Simulation summary

compound; space group; case; functional; remark; ionization potential [eV]; measured
NaCl-type TlI; -; (110) facet, slab thickness = 7.6 Å; DFT (PBE); -; 5.2; TlI (Cmcm): ionisation energy 5.6 eV (p-type)
SnGe2N4; P21/m; (010) facet, slab thickness = 6.4 Å; HSE06@PBE; -; 6.8; -
pseudobrookite Ti2MgO5; -; (001) facet, slab thickness = 15.2 Å; RPBE; -; 6.0; -
Zn2SSe; R3m; (11-20) facet, slab thickness = 7.8 Å; HSE06@PBE; -; 6.6; -
GeSb2Te4; R3m; nanosheet, 1 ML; r2SCAN meta-GGA; doubtful; 4.6; -
PbTe; Fm-3m; (110) facet, slab thickness = 9.0 Å; RPBE; -; 4.4; PbTe (Fm-3m): ionisation energy 4.9 eV (photoemission threshold)
lonsdaleite (C); P63/mmc; (10-10) facet, hydrogen-terminated film, 6.5 Å thick; HSEsol; -; 3.9; -
MgZnO2; Pmn21; (100) surface, 5.0 Å film; DFT (PBE); -; 5.7; -
MgGeN2; P3m1; (11-20) facet, slab thickness = 9.6 Å; DFT (PBEsol); -; 4.8; -
1T-HfSe2; P-3m1; nanosheet, 1 ML; DFT-LDA; -; 5.7; -
SnSb2Te4; R-3m; sheet, 1 layer; rev-vdW-DF2; -; 5.1; -
ilmenite-type ZnSnO3; R-3; (0001) surface, 4.8 Å film; PBE+D3(BJ); -; 6.9; -
BAl2P2As; Imm2; (100) facet, slab thickness = 7.3 Å; DFT (PBEsol); -; 5.6; -
W2S3Te; Pmc21; nanosheet, 1 ML; HSE03; doubtful; 5.2; -
TiHfSr2O6; I4/m; (100) facet, slab thickness = 11.3 Å; DFT (PBE); -; 6.1; -
HgMgSe2; R3m; (11-20) facet, slab thickness = 10.7 Å; r²SCAN+D3(BJ); -; 5.9; -
AlScYN3; P3m1; (11-20) facet, slab thickness = 4.8 Å; DFT (PBEsol); -; 3.5; -
ZnMgSe2; -; thin (11-20)-oriented layer, t_film ≈ 8 Å, surface ∥ parent {110}_cubic; DFT (PBE); -; 6.0; -
Bi2Te3; R-3m; nanosheet, 3 layers thick; PBEsol0; -; 5.5; Bi2Te3 (R-3m): ionisation energy 5.3 eV (photoemission threshold)
cubic AlAs; -; (110) facet, slab thickness = 6.0 Å; r2SCAN meta-GGA; -; 5.6; AlAs (F-43m): ionisation energy 6 eV
Y2Si2O7; -; thin (110)-oriented layer, ~11 Å thick, outermost O replaced by Se; WC; -; 6.5; -
Mo2WS6; Cm; nanosheet, 4 layers thick; optB88-vdW; doubtful; 5.3; -
CdHgSTe; R3m; (11-20) surface, 8.7 Å film; DFT (PBE); -; 5.3; -
GaS; R-3m; nanosheet, 2 layers thick; PBE+D3(BJ); -; 5.9; GaS (P63/mmc): ionisation energy 6.5 eV
Zn4Mg2S3Te3; Cm; (010) facet, slab thickness = 12.4 Å; PBEsol+D3(BJ); -; 5.5; -
3C-SiC; F-43m; (110) surface, 10.8 Å film, hydrogen-capped; r2SCAN meta-GGA; -; 5.3; -
InGaSeTe; -; sheet; DFT (PBEsol); doubtful; 4.9; -
zinc-blende CuCl; -; (110) facet, slab thickness = 5.6 Å; DFT (PBE); -; 4.7; -
GeSc2SeTe3; Imm2; (010) facet, slab thickness = 14.5 Å; r²SCAN+rVV10; -; 4.6; -
GeSiO4; I41md; (110) facet, slab thickness = 6.5 Å; r2SCAN meta-GGA; -; 8.9; -
Bi2O2Te; I4/mmm; (101) facet, slab thickness = 7.7 Å; DFT (PBEsol); -; 4.2; -
ZnCdMgO3; P3m1; (11-20) facet, slab thickness = 9.4 Å; r2SCAN meta-GGA; -; 5.3; -